First-principles data

[HSE06 hybrid DFT] monoclinic RbSb (rubidium antimonide) (P21/c), (010) surface, 17.9-Å-thick slab (remark: doubtful: it includes the strain energy of another functional's geometry): specific surface energy = 0.4 J/m^2